Computed values

Crystal	Space group	System	Theory	Remark	Result
Rb3FeO3	C2/m	Mg substituting for Fe, 1 in 6	GGA-PBEsol	-	M_tot per cell 4.001 μB; highest spin moment of any atom 3.379 μB
SrNi6P2	P4/mmm	neutral Ni self-interstitial, 36 atoms per supercell	r²SCAN+rVV10	doubtful	M_tot per cell 6.663 μB
K2NaGaI4	P2/m	Se incorporated on the I sublattice (next to 2 Ga, 3 K and 1 Na), dopant: Se, 12.5%	r²SCAN	-	M_tot per cell 1 μB; highest spin moment of any atom 0.265 μB
Ba4Sn3O10	I4/mmm	Ga substituting for Sn (site 1 of 2), 1 in 6	optPBE-vdW	-	M_tot per cell 0.999 μB; highest spin moment of any atom 0.099 μB
Hf2Ir2CoNiAl2	P-4m2	Au incorporated on the Ir sublattice (site 1 of 2), substituted fraction x = 1/8	GGA-PBEsol	doubtful	M_tot per cell 3.627 μB
Sr2CoCuP2	P-6m2	neutral missing Sr atom, 24 atoms per supercell	r²SCAN+rVV10	doubtful	M_tot per cell 6.999 μB
Y3Sc2In2N7	Imm2	neutral missing Y atom (site 3 of 3), 28 atoms per supercell	PBEsol+SOC	-	M_tot per cell 1.043 μB; highest spin moment of any atom 0.148 μB; largest orbital moment magnitude on any atom 0.001 μB
indium vanadate-V	-	Fe incorporated on the vanadium sublattice, substituted fraction x = 1/4	r²SCAN	-	M_tot per cell 3 μB; highest spin moment of any atom 2.307 μB
L12 Fe3Ge	-	Ni incorporated on the Ge sublattice, substituted fraction x = 1/8	r²SCAN	doubtful	M_tot per cell 61.33 μB
monoclinic tungsten(VI) oxide	P21/c	Na incorporated on the W sublattice (site 2 of 2), substituted fraction x = 1/8	r²SCAN	doubtful	M_tot per cell 5 μB
cadmium titanate (CdTiO3)	Pmc21	In incorporated on the Ti sublattice, substituted fraction x = 1/8	AK13	-	M_tot per cell 0.942 μB; highest spin moment of any atom 0.142 μB
Ga2BiSbO8	Cmmm	neutral antisite Ga on the Bi sublattice, 48 atoms per supercell	DFT-LDA	-	M_tot per cell 0.000 μB; highest spin moment of any atom 0.001 μB
15R-zinc sulphide	-	Sb incorporated on the Zn sublattice (site 2 of 5), dopant: Sb, 5%	HSE	-	M_tot per cell 1 μB; highest spin moment of any atom 0.314 μB
MgCdZnSe3	P3m1	In incorporated on the Zn sublattice (site 2 of 2), substituted fraction x = 1/6	HSE	doubtful	M_tot per cell 0.500 μB; highest spin moment of any atom 0.154 μB
TeAsI	P21/m	neutral missing As atom, 24 atoms per supercell	DFT-LDA	doubtful	M_tot per cell 0.415 μB; highest spin moment of any atom 0.083 μB
Cs2CoS2F	P-3m1	Ba incorporated on the Cs sublattice, substituted fraction x = 1/8	GGA-PBEsol	-	M_tot per cell 0.999 μB; highest spin moment of any atom 0.536 μB
chalcopyrite AgInSe2	I-42d	Ni substituting for Ag, 1 in 8	GGA-PBEsol	-	M_tot per cell 1.076 μB; highest spin moment of any atom 0.720 μB
InGa2Al4N7	R3m	neutral missing Ga atom (site 1 of 2), 42 atoms per supercell	PBEsol+SOC	-	M_tot per cell 2.998 μB; highest spin moment of any atom 0.488 μB; largest orbital moment magnitude on any atom 0.000 μB
SrTiP2O8	C2/c	Ge incorporated on the P sublattice, substituted fraction x = 1/8	r²SCAN+D3(BJ)-ATM	-	M_tot per cell 1 μB; highest spin moment of any atom 0.725 μB
SnGe5Si8	Cm	neutral missing Si atom (site 4 of 8), 42 atoms per supercell	DFT-LDA	-	M_tot per cell 0.008 μB; highest spin moment of any atom 0.001 μB
TlHSnF6	P1	neutral Tl vacancy, 36-atom cell	DFT-LDA	-	M_tot per cell 1 μB; highest spin moment of any atom 0.436 μB
BeZnTe2	P-4m2	neutral Be-on-Te antisite, 32-atom cell	r²SCAN+rVV10	-	M_tot per cell 2 μB; highest spin moment of any atom 0.447 μB
Ba5Au2O8	I4/mmm	Zn substituting for Au, 1 in 4	GGA-PBEsol	-	M_tot per cell 0.959 μB; highest spin moment of any atom 0.162 μB
Ga5AlP2As4	P3m1	Ge incorporated on the P sublattice (site 2 of 2), substituted fraction x = 1/8	r²SCAN+D3(BJ)	doubtful: the moment doesn't fit the electron count, so bands are partly filled on this k-mesh	M_tot per cell 0.556 μB; highest spin moment of any atom 0.083 μB
KAsS3	P1	Cl incorporated on the S sublattice (2-fold site), substituted fraction x = 1/18	r²SCAN+D3(BJ)	-	M_tot per cell 1 μB; highest spin moment of any atom 0.373 μB
stibnite Sb2S3	Pnma	Cu substituting for Sb (5-fold site), 1 in 16	TASK	-	M_tot per cell 1.993 μB; highest spin moment of any atom 0.534 μB
rhombohedral lanthanum gallate	R-3c	Sr incorporated on the La sublattice, substituted fraction x = 1/8	GGA-PBEsol	doubtful	M_tot per cell 0.225 μB; highest spin moment of any atom 0.013 μB
Cd4S3Se	P-4m2	neutral Cd vacancy (next to 2 S and 2 Se), 32-atom cell	optB86b-vdW	doubtful: the moment doesn't fit the electron count, so bands are partly filled on this k-mesh	M_tot per cell 0.650 μB; highest spin moment of any atom 0.136 μB
B1 quicklime	-	Te incorporated on the Ca sublattice, substituted fraction x = 1/16	r²SCAN	doubtful: the run may have ended in a false, metastable or unconverged electronic or spin state	M_tot per cell 2 μB; highest spin moment of any atom 0.535 μB
sodium tantalate (NaTaO3)	Cmcm	neutral missing O atom (site 3 of 3), 40 atoms per supercell	r²SCAN	doubtful: the moment doesn't fit the electron count, so bands are partly filled on this k-mesh	M_tot per cell 1.339 μB; highest spin moment of any atom 0.129 μB
stannite Cu2HgSiTe4	I-42m	W substituting for Hg, 1 in 4	OFR2	doubtful: the moment doesn't fit the electron count, so bands are partly filled on this k-mesh	M_tot per cell 1.777 μB; highest spin moment of any atom 1.012 μB
yttrium indium oxide (YInO3)	P63cm	W incorporated on the Y sublattice (site 2 of 2), substituted fraction x = 1/6	DSH	doubtful	M_tot per cell 2.5 μB; highest spin moment of any atom 1.999 μB